Calculated properties

interstitial O at the asymmetric 40.5° grain boundary (5 -14 3)/(-5 -13 6) (Σ23) in bcc Mo, site ranked 82 of 86 from the most stable by a learned potential, 0.66 solute atoms per nm²
functional: r2SCAN
minimum O-Mo distance: 1.97 Å
QTAIM (Bader) atomic charge of the O solute: -1.28 e
Voronoi cell volume of the O solute: 9.8 Å^3